We ran EAM (force field) on CoNi3Ag4 (space group R3m) and found that its polycrystalline shear modulus in the Voigt-Reuss-Hill approximation is 40.95 GPa, its Hill Young's modulus E_H is 111.0 GPa, its elastic tensor component C11 is 193.4 GPa, its elastic tensor component C12 is 98.55 GPa, its elastic tensor component C13 is 89.35 GPa and its elastic tensor component C33 is 215.3 GPa.

We ran PET-MAD-S 1.6 (machine-learned potential) on H6K2Pd (space group Fm-3m) and found that its polycrystalline shear modulus in the Voigt-Reuss-Hill approximation is 12.14 GPa, its Hill Young's modulus E_H is 29.71 GPa, its elastic tensor component C11 is 34.29 GPa, its elastic tensor component C12 is 9.73 GPa, its elastic tensor component C44 is 12.05 GPa and its Poisson's ratio (Voigt–Reuss–Hill average) is 0.224.

When ordered ScTe0.5S0.5 (space group P4/mmm) (on the lattice of Sc2TeSe) is calculated with PET-OMAD-S (machine-learned potential), the polycrystalline shear modulus in the Voigt-Reuss-Hill approximation is 37.75 GPa, the Hill Young's modulus E_H is 95.70 GPa, the elastic tensor component C11 is 116.8 GPa, the elastic tensor component C12 is 69.52 GPa, the elastic tensor component C13 is 18.92 GPa and the elastic tensor component C33 is 169.7 GPa.

When SrO (Fm-3m) is measured, the Young's modulus is 146.9 GPa (240 K, Hill average of single-crystal elastic constants). When SrO (cubic, Fm-3m) is measured, the shear modulus is 59 GPa (polycrystal, 293 K). When SrO (phase not stated) is measured, the transverse speed of sound is 3.584 km/s (80 K, Hill average of single-crystal elastic constants). When SrO (rock salt, Fm-3m) is measured, the Debye temperature is 438.1 K (298 K, from elastic constants, Hill average of single-crystal elastic constants, ultrasonic pulse). We ran HSE06 on zincblende strontium oxide (space group F-43m) and found that its polycrystalline shear modulus in the Voigt-Reuss-Hill approximation is 16.15 GPa, its Hill Young's modulus E_H is 44.77 GPa, its energy relative to the rock-salt phase is 173.2 meV atom⁻¹, its S-wave velocity of the polycrystalline material is 2.025 km s⁻¹ and its Debye temperature derived from elastic moduli is 243.7 K.

We ran SevenNet-l3i5 (machine-learned potential) on Au3In4Mg2Sr2Zn (space group Cm) and found that its polycrystalline shear modulus in the Voigt-Reuss-Hill approximation is 12.05 GPa, its Hill Young's modulus E_H is 33.21 GPa, its Poisson's ratio (Voigt–Reuss–Hill average) is 0.378, its polycrystalline longitudinal elastic wave velocity v_l is 2.844 km s⁻¹, its S-wave velocity of the polycrystalline material is 1.261 km s⁻¹ and its Debye temperature derived from elastic moduli is 146.0 K.

When Ni5Si2Y2 (space group P4/mmm) is calculated with SevenNet-l3i5 (machine-learned potential), the polycrystalline shear modulus in the Voigt-Reuss-Hill approximation is 30.15 GPa, the Hill Young's modulus E_H is 83.41 GPa, the elastic tensor component C11 is 157.1 GPa, the elastic tensor component C12 is 85.57 GPa, the elastic tensor component C13 is 110.3 GPa and the elastic tensor component C33 is 150.9 GPa.

When Hg4PbS3Se2 (space group I4mm) is calculated with PET-OMAD-S (machine-learned potential), the polycrystalline shear modulus in the Voigt-Reuss-Hill approximation is 21.59 GPa, the Hill Young's modulus E_H is 58.03 GPa, the elastic tensor component C11 is 84.35 GPa, the elastic tensor component C12 is 48.66 GPa, the elastic tensor component C13 is 44.07 GPa and the elastic tensor component C33 is 121.4 GPa.

We ran PET-MAD-S 1.6 (machine-learned potential) on ordered In0.5Ga0.5As0.5Sb0.5 (space group P4/mmm) and found that its polycrystalline shear modulus in the Voigt-Reuss-Hill approximation is 23.78 GPa, its Hill Young's modulus E_H is 62.94 GPa, its elastic tensor component C11 is 97.81 GPa, its elastic tensor component C12 is 64.05 GPa, its elastic tensor component C13 is 21.25 GPa and its elastic tensor component C33 is 125.7 GPa.

When HfTa3V4 (space group P4/mmm) is calculated with PET-OMat-S (machine-learned potential), the polycrystalline shear modulus in the Voigt-Reuss-Hill approximation is 31.51 GPa, the Hill Young's modulus E_H is 88.48 GPa, the elastic tensor component C11 is 193.2 GPa, the elastic tensor component C12 is 138.6 GPa, the elastic tensor component C13 is 128.5 GPa and the elastic tensor component C33 is 207.1 GPa.

We ran SevenNet-l3i5 (machine-learned potential) on copper(II) hexafluorosilicate (space group P-1) and found that its polycrystalline shear modulus in the Voigt-Reuss-Hill approximation is 27.63 GPa, its Hill Young's modulus E_H is 66.84 GPa, its Poisson's ratio (Voigt–Reuss–Hill average) is 0.209, its polycrystalline longitudinal elastic wave velocity v_l is 4.483 km s⁻¹, its S-wave velocity of the polycrystalline material is 2.718 km s⁻¹ and its Debye temperature derived from elastic moduli is 397.2 K.

We ran MACE-MPA-0 (machine-learned potential) on Mo2NbO8 (space group C2/m) and found that its polycrystalline shear modulus in the Voigt-Reuss-Hill approximation is 22.79 GPa, its Hill Young's modulus E_H is 55.63 GPa, its Poisson's ratio (Voigt–Reuss–Hill average) is 0.220, its polycrystalline longitudinal elastic wave velocity v_l is 4.116 km s⁻¹, its S-wave velocity of the polycrystalline material is 2.465 km s⁻¹ and its Debye temperature derived from elastic moduli is 318.2 K.

When As4SeS2 (space group R-3m) is calculated with rVV10, the polycrystalline shear modulus in the Voigt-Reuss-Hill approximation is 25.66 GPa, the Hill Young's modulus E_H is 64.75 GPa, the elastic tensor component C11 is 107.1 GPa, the elastic tensor component C12 is 37.98 GPa, the elastic tensor component C13 is 29.90 GPa and the elastic tensor component C33 is 43.35 GPa.

We ran SevenNet-0 (machine-learned potential) on BeCu2ZrS4 (space group I-42m) and found that its polycrystalline shear modulus in the Voigt-Reuss-Hill approximation is 15.17 GPa, its Hill Young's modulus E_H is 42.81 GPa, its elastic tensor component C11 is 101.1 GPa, its elastic tensor component C12 is 86.95 GPa, its elastic tensor component C13 is 69.95 GPa and its elastic tensor component C33 is 81.57 GPa.

We ran MACE-MPA-0 (machine-learned potential) on AsLiMgPt (space group F-43m) and found that its polycrystalline shear modulus in the Voigt-Reuss-Hill approximation is 14.88 GPa, its Hill Young's modulus E_H is 42.34 GPa, its elastic tensor component C11 is 93.83 GPa, its elastic tensor component C12 is 89.30 GPa, its elastic tensor component C44 is 39.43 GPa and its Poisson's ratio (Voigt–Reuss–Hill average) is 0.422.

We ran PET-OMat-S (machine-learned potential) on Al4As3GaN2 (space group R3m) and found that its polycrystalline shear modulus in the Voigt-Reuss-Hill approximation is 32.98 GPa, its Hill Young's modulus E_H is 87.35 GPa, its elastic tensor component C11 is 114.0 GPa, its elastic tensor component C12 is 65.72 GPa, its elastic tensor component C13 is 51.41 GPa and its elastic tensor component C33 is 192.7 GPa.

We ran MACE-MPA-0 (machine-learned potential) on Al2Co3Ni (space group Cm) and found that its polycrystalline shear modulus in the Voigt-Reuss-Hill approximation is 55.94 GPa, its Hill Young's modulus E_H is 150.5 GPa, its Poisson's ratio (Voigt–Reuss–Hill average) is 0.345, its polycrystalline longitudinal elastic wave velocity v_l is 5.867 km s⁻¹, its S-wave velocity of the polycrystalline material is 2.855 km s⁻¹ and its Debye temperature derived from elastic moduli is 421.0 K.